Relaxed structures from a DFT study of these cases:
- a Si dangling bond (backed by three N) with Sb in place of the Si near the interface of Si3N4 on the polar faces of GaN
- a Si dangling bond (backed by three N) near the interface of Si3N4 on the polar faces of GaN

They can include metastable forms and reference structures, such as a clean host or a free molecule. Learned potentials proposed many of the starting structures, and made any amorphous part.

A periodic cell (Ga75H20N146SbSi49, charge +1, net moment 1 μB), relaxed in HSE06:
291
Lattice="11.4786 0 0 -0.4415 11.4701 0 -0.2932 -0.2245 23.9293" pbc="T T T"
H 7.278 10.274 0.034
N 10.166 1.229 0.454
N 0.032 6.634 0.543
N 9.19 4.402 0.7
N 7 1.964 0.808
N 3.847 2.719 0.833
N 0.77 3.569 0.839
N 6.138 4.979 0.764
N 2.171 8.86 0.843
N 10.545 9.637 0.803
N 4.303 11.091 0.779
N 1.691 0.435 0.853
N 3.061 5.779 0.874
N 5.272 8.08 0.907
N 8.309 7.356 0.952
N 7.425 10.399 1.022
Ga 8.741 2.493 1.274
Ga 9.238 10.97 1.34
Ga 0.411 1.681 1.372
Ga 5.699 3.169 1.419
Ga 10.96 4.873 1.432
Ga 4.755 6.264 1.426
Ga 1.789 7.032 1.376
Ga 10.139 7.844 1.374
Ga 0.848 10.188 1.408
Ga 6.536 0.27 1.454
Ga 3.377 0.907 1.461
Ga 2.592 4.088 1.473
Ga 7.849 5.559 1.476
Ga 3.922 9.339 1.505
Ga 7 8.615 1.585
N 0.36 1.744 3.343
N 8.802 2.505 3.279
N 10.973 4.834 3.346
N 10.112 7.847 3.326
N 9.225 10.939 3.311
N 6.538 0.196 3.404
N 3.481 0.95 3.407
N 5.66 3.261 3.373
N 2.576 4.003 3.411
N 7.88 5.548 3.39
N 4.821 6.317 3.391
N 1.696 7.091 3.356
N 3.915 9.366 3.419
N 0.82 10.126 3.374
N 7.007 8.613 3.482
Ga 1.688 0.454 3.996
Ga 10.098 1.238 4.004
Ga 7.016 1.995 3.968
Ga 3.907 2.735 4.035
Ga 0.81 3.51 4.007
Ga 9.217 4.268 3.993
Ga 6.106 5.029 4.031
Ga 3.029 5.807 3.99
Ga -0.045 6.602 4.028
Ga 8.356 7.334 4.032
Ga 2.127 8.863 4.031
Ga 10.537 9.649 3.991
Ga 7.46 10.43 4.021
Ga 5.232 8.083 4.07
Ga 4.349 11.159 4.063
N 7.013 1.988 5.936
N 9.22 4.275 5.941
N 10.533 9.648 5.946
N 1.693 0.459 5.966
N 10.098 1.225 5.964
N 3.908 2.744 5.983
N 0.815 3.512 5.959
N 6.12 5.033 5.969
N 3.027 5.806 5.952
N -0.061 6.583 5.971
N 8.349 7.344 5.968
N 5.231 8.096 6
N 2.135 8.876 5.976
N 7.459 10.416 5.969
N 4.348 11.161 6.004
Ga 6.564 0.21 6.606
Ga 3.452 0.967 6.626
Ga 0.386 1.733 6.629
Ga 8.768 2.493 6.592
Ga 5.679 3.244 6.598
Ga 2.583 4.024 6.604
Ga 10.985 4.789 6.598
Ga 7.889 5.552 6.572
Ga 4.789 6.3 6.606
Ga 1.718 7.086 6.599
Ga 10.108 7.878 6.609
Ga 7.009 8.625 6.584
Ga 3.9 9.372 6.618
Ga 0.815 10.153 6.625
Ga 9.221 10.913 6.618
N 8.764 2.498 8.544
N 5.673 3.237 8.549
N 10.997 4.791 8.549
N 7.886 5.565 8.509
N 1.723 7.089 8.54
N 7.002 8.628 8.527
N 6.553 0.196 8.567
N 3.452 0.968 8.581
N 0.395 1.729 8.601
N 2.583 4.02 8.561
N 4.794 6.289 8.552
N 10.114 7.905 8.557
N 3.899 9.358 8.557
N 0.823 10.15 8.596
N 9.219 10.911 8.578
Ga 9.21 4.3 9.132
Ga -0.048 6.602 9.139
Ga 8.339 7.355 9.124
Ga 5.24 8.082 9.143
Ga 10.092 1.23 9.196
Ga 6.998 1.98 9.191
Ga 3.903 2.752 9.217
Ga 0.84 3.515 9.241
Ga 6.133 5.018 9.159
Ga 3.02 5.8 9.2
Ga 2.14 8.86 9.22
Ga 7.448 10.398 9.19
Ga 4.324 11.142 9.178
Ga 1.714 0.444 9.284
Ga 10.552 9.68 9.282
N 8.348 7.377 11.042
N 10.069 1.245 11.139
N 9.204 4.338 11.059
N 6.147 4.984 11.112
N 3.013 5.803 11.147
N -0.054 6.636 11.06
N 5.252 8.045 11.083
N 4.285 11.092 11.116
N 6.998 1.962 11.162
N 3.902 2.758 11.175
N 0.836 3.529 11.238
N 2.152 8.834 11.178
N 7.434 10.394 11.162
N 1.727 0.43 11.269
N 10.56 9.743 11.318
Ga 10.969 4.867 11.644
Ga 6.482 0.157 11.714
Ga 8.778 2.563 11.701
Ga 7.877 5.621 11.713
Ga 4.804 6.249 11.706
Ga 10.096 7.898 11.727
Ga 7.003 8.587 11.704
Ga 3.936 9.28 11.742
Ga 0.359 1.714 11.847
Ga 5.672 3.219 11.771
Ga 1.683 7.053 11.807
Ga 3.501 0.965 11.858
Ga 2.611 4.054 11.919
Ga 9.135 11 11.852
Ga 0.934 10.105 11.999
H 0.213 1.519 13.392
N 6.101 0 13.549
H 3.792 1.131 13.453
N 8.949 2.947 13.56
N 10.807 5.196 13.581
N 8.092 5.768 13.633
N 5.023 6.09 13.607
N 9.999 7.813 13.629
N 6.986 8.274 13.6
N 1.409 7.128 13.731
N 4.063 8.67 13.746
N 2.953 4.276 13.802
N 9.021 -0.002 13.942
N 5.577 3.129 13.874
H -0.005 4.532 13.999
N 1.572 9.811 13.958
H 6.547 3.376 14.095
Si 9.169 4.568 14.069
Si 8.404 7.408 14.138
H 4.272 9.607 14.12
Si -0.208 6.833 14.243
Si 5.498 7.599 14.19
H 0.465 2.647 14.447
Si 4.556 4.639 14.357
Si 2.388 8.334 14.473
H 9.316 10.967 14.485
Si 5.589 1.333 14.565
Si 6.954 11.186 14.616
Si 8.836 1.705 14.71
N 0.563 3.385 15.149
Si 0.898 10.589 15.248
N 7.251 1.376 15.28
Si 2.178 3.908 15.266
N 1.518 0.795 15.514
N 9.234 4.342 15.746
N 10.674 10.633 15.68
N 4.652 0.466 15.906
N 10.097 1.826 15.916
N 3.361 2.738 15.851
N 5.702 7.643 15.908
N 8.467 7.849 15.856
N 6.585 10.183 15.927
N -0.371 6.785 15.994
N 4.703 4.826 16.096
Si 10.629 3.441 16.158
N 2.809 8.03 16.169
Si -0.101 0.791 16.283
Si 3.015 1.175 16.28
H 9.249 5.195 16.287
N 1.945 5.249 16.407
Si 7.038 8.604 16.418
Si 9.829 7.582 16.867
Si 4.379 7.926 16.893
N 1.292 10.013 16.887
Si 5.26 10.868 16.907
Si 4.521 3.334 16.983
H 6.4 2.046 17.065
Si 0.483 5.74 17.146
Si 3.44 5.391 17.202
Si -0.353 10.184 17.293
N 4.248 9.571 17.524
N 11.079 4.187 17.608
Si 2.515 9.155 17.588
N 5.686 2.364 17.726
N 2.583 1.354 17.927
N 10.301 8.9 17.93
N -0.133 0.288 18.01
N 9.411 6.399 18.022
N 4.069 6.696 18.1
N 7.089 8.777 18.148
N 6.828 0.125 18.168
N 3.494 4.005 18.21
H 2.026 0.617 18.332
Sb 7.538 5.822 18.323
H 8.785 2.092 18.637
N 0.548 6.723 18.595
Si 2.666 2.727 18.937
Si 7.361 10.386 18.869
Si 10.087 3.837 19.042
Si 5.876 1.269 19.149
N 9.676 2.165 19.116
N 8.365 4.31 19.333
N 2.093 8.832 19.323
Si 10.39 0.657 19.432
Si 10.498 6.443 19.356
N 8.97 10.666 19.493
Si 10.071 9.292 19.603
Si 6.496 8.19 19.713
Si 4.263 6.28 19.817
N 4.954 -0.078 19.944
Si 1.56 7.256 19.913
N 1.295 3.022 19.972
N 3.821 2.289 20.11
N 10.901 4.941 20.085
N 5.457 4.914 20.154
N 2.545 5.872 20.265
N 7.522 6.927 20.261
N 9.757 7.738 20.273
N 4.91 7.921 20.272
N 6.636 9.793 20.317
N 6.383 2.443 20.383
N 2.122 0.304 20.503
Si 7.174 3.947 20.479
Si 1.111 4.649 20.616
N -0.059 9.84 20.578
Si 1.707 10.048 20.567
Si 4.9 3.372 20.742
Si 3.758 0.729 20.797
Si 4.764 9.758 20.805
Si 1.125 1.591 21.065
H -0.425 10.632 21.123
N 10.992 0.909 21.155
N 0.593 7.343 21.493
H 0.105 8.237 21.483
Si 8.669 7.365 21.565
N 3.126 9.876 21.666
Si 7.245 10.115 21.928
N 8.365 0.285 22.167
N 7.382 4.272 22.186
N 0.761 4.833 22.322
N 4.52 3.639 22.398
N 9.529 6.022 22.387
N 8.183 8.759 22.352
N 5.516 10.151 22.396
H 7.574 0.824 22.536
N 4.064 0.934 22.467
Si 9.812 1.246 22.529
N 1.68 2.307 22.536
N 10.13 3.024 22.531
H 5.53 6.105 22.552
Si -0.183 6.228 22.663
Si 8.98 4.373 22.868
Si 3.431 2.407 23.045
Si 5.793 4.707 22.951
Si 4.04 10.829 22.965
Si 0.385 3.351 23.053
H 10.187 9.403 23.715
H 5.021 7.912 23.819
H 1.938 8.646 23.754
H 7.951 7.288 23.877

A periodic cell (Ga75H20N146SbSi49), relaxed in HSE06:
291
Lattice="11.4786 0 0 -0.4415 11.4701 0 -0.2932 -0.2245 23.9293" pbc="T T T"
H 7.251 10.298 0.026
N 10.161 1.232 0.452
N 0.026 6.631 0.541
N 9.188 4.405 0.694
N 6.995 1.967 0.821
N 3.84 2.719 0.838
N 0.764 3.569 0.838
N 6.132 4.982 0.766
N 2.166 8.86 0.838
N 10.537 9.638 0.793
N 4.301 11.093 0.782
N 1.685 0.436 0.863
N 3.056 5.779 0.886
N 8.305 7.359 0.93
N 5.265 8.081 0.902
N 7.418 10.403 1.015
Ga 8.74 2.5 1.258
Ga 9.231 10.973 1.325
Ga 0.403 1.684 1.364
Ga 5.691 3.174 1.413
Ga 10.955 4.878 1.42
Ga 4.753 6.264 1.419
Ga 1.778 7.032 1.365
Ga 10.134 7.841 1.353
Ga 0.84 10.185 1.396
Ga 6.529 0.271 1.451
Ga 3.375 0.907 1.457
Ga 2.583 4.086 1.469
Ga 7.848 5.563 1.46
Ga 3.916 9.341 1.496
Ga 7 8.615 1.565
N 0.355 1.745 3.342
N 8.799 2.506 3.276
N 10.969 4.834 3.341
N 10.107 7.848 3.317
N 9.221 10.939 3.304
N 6.534 0.196 3.405
N 3.477 0.95 3.408
N 5.655 3.263 3.374
N 2.571 4.002 3.411
N 7.877 5.551 3.381
N 4.818 6.318 3.389
N 1.691 7.092 3.354
N 3.911 9.366 3.416
N 0.815 10.124 3.369
N 7.004 8.613 3.468
Ga 1.683 0.453 3.987
Ga 10.093 1.238 3.996
Ga 7.014 1.997 3.959
Ga 3.903 2.736 4.032
Ga 0.804 3.511 4.001
Ga 9.213 4.269 3.984
Ga 6.104 5.031 4.023
Ga 3.025 5.808 3.981
Ga -0.051 6.603 4.019
Ga 8.353 7.335 4.02
Ga 2.123 8.863 4.024
Ga 10.531 9.648 3.98
Ga 7.457 10.428 4.011
Ga 5.231 8.085 4.061
Ga 4.345 11.159 4.059
N 7.01 1.987 5.933
N 9.217 4.276 5.936
N 3.025 5.806 5.948
N 10.53 9.648 5.94
N 1.69 0.458 5.962
N 10.095 1.224 5.96
N 3.905 2.743 5.982
N 0.811 3.511 5.957
N 6.118 5.033 5.965
N -0.064 6.583 5.966
N 8.345 7.344 5.962
N 5.23 8.096 5.995
N 2.133 8.875 5.973
N 7.456 10.414 5.963
N 4.346 11.16 6.002
Ga 6.562 0.209 6.601
Ga 3.449 0.966 6.623
Ga 0.383 1.732 6.624
Ga 8.765 2.493 6.587
Ga 5.677 3.244 6.594
Ga 2.58 4.025 6.6
Ga 10.982 4.789 6.593
Ga 7.887 5.553 6.567
Ga 4.787 6.3 6.6
Ga 1.716 7.085 6.594
Ga 10.105 7.878 6.603
Ga 7.007 8.625 6.58
Ga 3.898 9.371 6.614
Ga 0.811 10.152 6.619
Ga 9.218 10.912 6.613
N 8.762 2.497 8.54
N 5.672 3.237 8.546
N 10.996 4.79 8.545
N 7.884 5.565 8.505
N 4.793 6.288 8.548
N 1.722 7.087 8.536
N 7.001 8.627 8.524
N 6.552 0.195 8.563
N 3.451 0.966 8.578
N 0.393 1.728 8.597
N 2.582 4.019 8.558
N 10.112 7.904 8.553
N 3.897 9.356 8.553
N 0.82 10.147 8.591
N 9.218 10.909 8.574
Ga 9.209 4.3 9.13
Ga -0.05 6.601 9.138
Ga 8.338 7.354 9.123
Ga 5.238 8.081 9.143
Ga 10.09 1.228 9.195
Ga 6.997 1.979 9.19
Ga 3.902 2.75 9.216
Ga 0.839 3.514 9.239
Ga 6.132 5.017 9.16
Ga 3.019 5.799 9.199
Ga 2.138 8.859 9.219
Ga 7.446 10.397 9.191
Ga 4.324 11.141 9.178
Ga 1.711 0.441 9.28
Ga 10.55 9.679 9.283
N 8.349 7.375 11.038
N 10.067 1.243 11.136
N 9.205 4.338 11.056
N 6.148 4.982 11.112
N 3.014 5.801 11.145
N -0.054 6.634 11.057
N 5.252 8.043 11.08
N 4.286 11.09 11.116
N 6.998 1.961 11.159
N 3.902 2.755 11.172
N 0.837 3.527 11.236
N 2.152 8.833 11.176
N 7.433 10.393 11.162
N 1.723 0.424 11.259
N 10.559 9.741 11.317
Ga 10.97 4.865 11.648
Ga 6.481 0.157 11.721
Ga 8.779 2.563 11.701
Ga 7.879 5.62 11.719
Ga 4.805 6.248 11.711
Ga 10.096 7.895 11.731
Ga 7.004 8.584 11.706
Ga 3.937 9.278 11.748
Ga 0.359 1.71 11.844
Ga 5.671 3.215 11.776
Ga 1.683 7.052 11.81
Ga 3.494 0.96 11.86
Ga 2.613 4.052 11.923
Ga 9.133 10.999 11.861
Ga 0.935 10.102 12.005
H 3.745 1.11 13.445
H 0.218 1.512 13.387
N 6.112 0.012 13.556
N 8.953 2.947 13.556
N 10.811 5.194 13.58
N 8.097 5.768 13.635
N 5.027 6.09 13.608
N 10.002 7.81 13.628
N 6.989 8.271 13.596
N 1.412 7.128 13.729
N 4.066 8.671 13.743
N 2.96 4.275 13.802
N 9.03 -0.006 13.941
N 5.584 3.126 13.877
H -0.002 4.53 14.004
N 1.574 9.809 13.957
H 6.554 3.378 14.092
Si 9.173 4.568 14.076
Si 8.407 7.41 14.15
H 4.273 9.605 14.126
Si 5.502 7.6 14.197
Si -0.205 6.832 14.252
Si 4.56 4.639 14.364
H 0.475 2.644 14.454
Si 2.391 8.332 14.48
H 9.327 10.969 14.488
Si 5.615 1.337 14.591
Si 6.965 11.181 14.626
Si 8.85 1.708 14.713
N 0.571 3.39 15.146
N 7.27 1.375 15.29
Si 2.186 3.909 15.272
Si 0.905 10.59 15.252
N 1.529 0.796 15.512
N 9.24 4.332 15.745
N 10.683 10.637 15.676
N 3.373 2.736 15.847
N 4.666 0.468 15.91
N 10.114 1.827 15.906
N 5.702 7.647 15.909
N 8.472 7.854 15.859
N 6.593 10.178 15.933
N -0.363 6.787 15.995
N 4.705 4.825 16.098
Si 10.639 3.444 16.166
N 2.813 8.031 16.17
Si -0.09 0.791 16.287
Si 3.026 1.175 16.283
H 9.2 5.161 16.323
N 1.952 5.25 16.405
Si 7.041 8.596 16.442
Si 9.835 7.581 16.878
Si 4.383 7.926 16.902
N 1.298 10.015 16.887
Si 5.272 10.864 16.923
Si 4.527 3.334 16.991
H 6.412 2.049 17.082
Si 3.443 5.391 17.21
Si 0.491 5.742 17.157
Si -0.351 10.184 17.296
N 4.245 9.574 17.521
N 11.089 4.186 17.611
Si 2.514 9.154 17.6
N 5.687 2.358 17.733
N 2.59 1.355 17.927
N 10.309 8.904 17.928
N -0.128 0.293 18.006
N 9.434 6.389 18.02
N 4.07 6.696 18.106
N 6.837 0.117 18.18
N 3.492 3.999 18.207
N 7.071 8.762 18.164
H 2.047 0.612 18.338
Sb 7.546 5.894 18.412
N 0.577 6.728 18.594
H 8.756 2.112 18.705
Si 2.667 2.726 18.944
Si 7.363 10.359 18.883
N 9.683 2.171 19.11
Si 10.079 3.854 19.05
Si 5.888 1.265 19.161
N 2.093 8.84 19.33
Si 10.382 0.653 19.425
N 8.366 4.316 19.355
Si 10.515 6.476 19.355
N 8.977 10.655 19.493
Si 10.098 9.271 19.628
Si 4.258 6.29 19.835
Si 6.483 8.143 19.769
Si 1.571 7.26 19.935
N 4.957 -0.074 19.951
N 1.294 3.025 19.972
N 3.811 2.289 20.122
N 10.917 4.958 20.076
N 5.429 4.897 20.166
N 2.549 5.865 20.27
N 7.424 6.863 20.302
N 9.859 7.745 20.288
N 4.86 7.95 20.273
N 6.624 9.778 20.324
N 6.382 2.449 20.39
N 2.128 0.315 20.504
Si 7.153 3.977 20.482
Si 1.112 4.655 20.612
N -0.04 9.872 20.582
Si 1.706 10.057 20.575
Si 3.76 0.728 20.804
Si 4.893 3.365 20.753
Si 4.761 9.748 20.807
Si 1.126 1.596 21.06
H -0.404 10.672 21.113
N 10.991 0.919 21.151
Si 8.659 7.357 21.449
N 0.672 7.361 21.548
H 0.122 8.216 21.494
N 3.124 9.892 21.675
Si 7.258 10.094 21.92
N 8.368 0.279 22.16
N 7.37 4.265 22.2
N 0.764 4.83 22.322
N 8.203 8.745 22.313
N 4.515 3.636 22.412
N 9.533 6.02 22.363
N 5.52 10.148 22.405
H 7.567 0.825 22.494
N 4.067 0.938 22.477
Si 9.809 1.25 22.513
N 1.675 2.303 22.541
N 10.125 3.024 22.532
H 5.513 6.108 22.558
Si -0.183 6.233 22.641
Si 8.978 4.39 22.85
Si 5.789 4.711 22.946
Si 3.426 2.407 23.046
Si 0.379 3.352 23.045
Si 4.045 10.829 22.961
H 1.927 8.639 23.748
H 10.171 9.396 23.704
H 7.965 7.292 23.849
H 5.013 7.912 23.814

A periodic cell (Ga75H20N146SbSi49, charge -1, net moment 1 μB), relaxed in HSE06:
291
Lattice="11.4786 0 0 -0.4415 11.4701 0 -0.2932 -0.2245 23.9293" pbc="T T T"
H 7.281 10.254 0.029
N 10.156 1.223 0.432
N 0.052 6.629 0.572
N 9.19 4.41 0.711
N 3.852 2.719 0.811
N 0.769 3.566 0.831
N 6.128 4.991 0.825
N 2.176 8.855 0.846
N 10.546 9.63 0.809
N 4.309 11.083 0.77
N 1.69 0.429 0.87
N 6.994 1.978 0.875
N 3.067 5.776 0.902
N 5.271 8.081 0.922
N 8.309 7.35 0.964
N 7.421 10.399 1.018
Ga 8.747 2.492 1.242
Ga 0.402 1.678 1.34
Ga 9.234 10.966 1.317
Ga 6.531 0.267 1.427
Ga 3.388 0.908 1.425
Ga 5.683 3.176 1.422
Ga 10.965 4.873 1.422
Ga 4.758 6.269 1.446
Ga 1.793 7.03 1.382
Ga 10.147 7.835 1.363
Ga 0.846 10.178 1.389
Ga 2.592 4.071 1.451
Ga 7.849 5.552 1.489
Ga 3.923 9.346 1.498
Ga 7.004 8.617 1.578
N 0.357 1.74 3.332
N 8.808 2.503 3.279
N 10.975 4.829 3.348
N 10.11 7.842 3.33
N 9.223 10.936 3.306
N 6.536 0.188 3.4
N 3.482 0.948 3.394
N 5.651 3.262 3.39
N 2.574 3.995 3.405
N 7.881 5.545 3.409
N 4.818 6.318 3.414
N 1.698 7.088 3.37
N 3.913 9.364 3.422
N 0.819 10.118 3.37
N 7.008 8.609 3.482
Ga 7.017 1.991 3.94
Ga 1.689 0.451 3.968
Ga 10.097 1.235 3.991
Ga 3.902 2.728 4.029
Ga 0.808 3.503 3.993
Ga 9.22 4.26 3.989
Ga 6.104 5.025 4.033
Ga 3.026 5.798 3.983
Ga -0.047 6.597 4.023
Ga 8.356 7.331 4.03
Ga 2.127 8.861 4.026
Ga 10.534 9.646 3.977
Ga 7.459 10.429 4.009
Ga 5.231 8.086 4.069
Ga 4.348 11.16 4.051
N 7.011 1.981 5.928
N 9.22 4.269 5.944
N 10.531 9.643 5.941
N 1.692 0.453 5.954
N 10.097 1.217 5.96
N 3.903 2.736 5.983
N 0.813 3.504 5.954
N 6.118 5.027 5.976
N 3.024 5.797 5.953
N -0.062 6.577 5.972
N 8.346 7.34 5.972
N 5.229 8.092 6.004
N 2.134 8.871 5.977
N 7.457 10.41 5.965
N 4.345 11.156 6
Ga 6.562 0.206 6.596
Ga 3.447 0.96 6.621
Ga 0.384 1.725 6.618
Ga 8.764 2.485 6.584
Ga 5.676 3.234 6.59
Ga 2.58 4.016 6.6
Ga 10.985 4.781 6.592
Ga 7.888 5.546 6.568
Ga 4.785 6.294 6.603
Ga 1.717 7.08 6.595
Ga 10.107 7.874 6.603
Ga 7.006 8.622 6.581
Ga 3.897 9.37 6.614
Ga 0.812 10.149 6.616
Ga 9.218 10.907 6.611
N 8.759 2.488 8.54
N 5.668 3.228 8.545
N 10.996 4.782 8.544
N 7.882 5.557 8.506
N 1.723 7.082 8.538
N 6.997 8.622 8.526
N 6.549 0.188 8.561
N 3.447 0.959 8.579
N 0.39 1.719 8.594
N 2.581 4.011 8.559
N 4.79 6.281 8.55
N 10.112 7.899 8.552
N 3.894 9.352 8.554
N 0.817 10.142 8.588
N 9.215 10.902 8.574
Ga 9.209 4.291 9.126
Ga -0.05 6.595 9.132
Ga 8.336 7.348 9.117
Ga 5.233 8.075 9.141
Ga 10.088 1.22 9.194
Ga 6.992 1.971 9.189
Ga 3.899 2.743 9.22
Ga 0.839 3.504 9.237
Ga 6.129 5.007 9.158
Ga 3.016 5.791 9.202
Ga 2.135 8.855 9.222
Ga 7.443 10.392 9.191
Ga 4.321 11.135 9.18
Ga 1.708 0.434 9.281
Ga 10.548 9.674 9.285
N -0.055 6.628 11.048
N 8.346 7.369 11.029
N 10.063 1.232 11.135
N 9.205 4.329 11.051
N 6.143 4.971 11.109
N 3.007 5.791 11.147
N 5.242 8.034 11.076
N 4.281 11.083 11.116
N 6.99 1.951 11.156
N 3.896 2.748 11.176
N 0.836 3.515 11.23
N 2.146 8.83 11.178
N 7.427 10.386 11.161
N 1.715 0.416 11.257
N 10.555 9.734 11.316
Ga 10.975 4.859 11.636
Ga 6.474 0.148 11.729
Ga 8.771 2.552 11.692
Ga 7.874 5.614 11.707
Ga 4.8 6.238 11.711
Ga 10.094 7.886 11.724
Ga 6.995 8.573 11.698
Ga 0.355 1.701 11.845
Ga 5.665 3.205 11.784
Ga 1.679 7.047 11.81
Ga 3.932 9.272 11.754
Ga 3.486 0.951 11.866
Ga 2.605 4.043 11.935
Ga 9.127 10.988 11.869
Ga 0.929 10.097 12.018
H 3.708 1.091 13.444
H 0.219 1.509 13.389
N 8.935 2.932 13.544
N 6.103 -0.002 13.562
N 10.827 5.182 13.563
N 8.105 5.757 13.615
N 5.017 6.076 13.604
N 10 7.799 13.616
N 6.977 8.249 13.579
N 1.405 7.131 13.722
N 4.057 8.666 13.742
N 2.938 4.268 13.815
N 9.027 -0.028 13.938
N 5.572 3.111 13.879
H 0.005 4.519 14.003
Si 9.188 4.554 14.035
N 1.555 9.814 13.969
H 6.541 3.367 14.094
Si 8.402 7.404 14.135
H 4.27 9.596 14.13
Si 5.493 7.587 14.196
Si -0.207 6.826 14.253
Si 4.543 4.628 14.369
H 0.47 2.635 14.486
Si 2.375 8.335 14.482
H 9.328 10.958 14.494
Si 5.615 1.32 14.613
Si 6.959 11.155 14.632
Si 8.845 1.69 14.703
N 0.566 3.38 15.175
N 7.273 1.354 15.286
Si 2.179 3.899 15.302
Si 0.904 10.604 15.274
N 1.536 0.809 15.537
N 9.285 4.367 15.702
N 10.68 10.662 15.69
N 8.465 7.859 15.831
N 4.66 0.452 15.914
N 10.099 1.834 15.889
N 3.378 2.738 15.865
N 5.692 7.622 15.908
N 6.578 10.137 15.921
N -0.379 6.786 15.991
N 4.689 4.824 16.092
Si 10.625 3.44 16.188
H 9.391 5.254 16.177
N 2.784 8.03 16.16
Si -0.095 0.819 16.29
Si 3.032 1.182 16.322
N 1.915 5.227 16.447
Si 7.036 8.564 16.461
Si 9.822 7.607 16.876
Si 4.359 7.909 16.893
N 1.289 10.039 16.911
Si 5.265 10.833 16.926
Si 4.552 3.325 17.006
H 6.463 2.063 17.1
Si 3.424 5.376 17.216
Si 0.44 5.735 17.192
Si -0.363 10.23 17.323
N 4.232 9.549 17.502
N 11.012 4.183 17.649
Si 2.5 9.149 17.607
N 5.708 2.338 17.731
Sb 7.51 5.486 17.811
N 10.298 8.933 17.927
N -0.158 0.364 18.009
N 2.629 1.385 17.968
N 9.331 6.427 17.977
N 4.031 6.693 18.086
N 6.831 0.033 18.157
N 3.545 4.014 18.227
N 7.113 8.7 18.183
H 2.112 0.64 18.408
N 0.474 6.741 18.612
Si 7.369 10.305 18.889
Si 2.752 2.752 19.012
Si 9.952 3.898 19.106
Si 5.953 1.185 19.174
N 9.537 2.226 19.176
Si 10.373 6.469 19.349
N 2.079 8.831 19.323
Si 10.324 0.718 19.423
H 8.574 2.236 19.547
N 8.304 4.538 19.454
N 8.976 10.68 19.477
Si 10.093 9.303 19.633
Si 4.221 6.283 19.814
Si 6.542 8.028 19.771
N 4.928 -0.172 19.912
Si 1.508 7.27 19.924
N 1.334 3.045 19.976
N 10.87 4.977 20.1
N 3.908 2.343 20.177
N 5.454 4.97 20.212
N 2.499 5.878 20.231
N 4.877 7.907 20.23
N 9.784 7.783 20.285
N 6.673 9.694 20.34
N 6.526 2.179 20.408
N 2.168 0.33 20.505
Si 1.089 4.667 20.591
Si 7.178 5.177 20.604
N -0.027 9.893 20.571
Si 1.732 10.065 20.578
Si 5.248 3.238 20.748
N 7.371 6.882 20.741
Si 3.819 0.751 20.773
Si 4.777 9.691 20.789
N 11.001 0.953 21.144
Si 1.149 1.607 21.051
H -0.392 10.7 21.092
H 0.12 8.254 21.523
N 0.657 7.389 21.56
Si 8.732 7.5 21.613
H 7.601 1.021 21.72
N 3.127 9.823 21.691
Si 7.282 10.17 21.921
N 8.344 0.377 22.061
N 7.354 4.521 22.242
N 0.774 4.843 22.317
N 4.687 3.539 22.413
N 9.575 6.093 22.436
N 8.361 8.947 22.409
N 5.534 10.123 22.39
N 4.071 0.898 22.466
Si 9.786 1.289 22.484
N 1.697 2.315 22.536
N 10.111 3.063 22.54
H 5.322 6.107 22.659
Si -0.148 6.252 22.66
Si 8.975 4.451 22.87
Si 4.049 10.795 22.934
Si 3.489 2.403 22.998
Si 0.392 3.36 23.032
Si 5.761 4.737 23.006
H 10.13 9.39 23.721
H 5.016 7.902 23.833
H 1.945 8.632 23.755
H 7.956 7.236 23.883
